Computed values

## BePbHgSe3 (Cm, monoclinic), on the lattice of BeCdHgSe3
HSE06 results
calculated band gap E_g: 1.46 eV

## Ca2AgBiS4 (P2/m, monoclinic)
optPBE-vdW results
formation energy per atom: -1.31 eV per atom

## MgCdZn4Te6 (Cm, monoclinic)
HSE06 results
calculated band gap E_g: 2.19 eV

## Sc6WO12 (R-3, rhombohedral), +1.2% biaxial strain in the (0001) plane
HSE06 results
calculated band gap E_g: 4.70 eV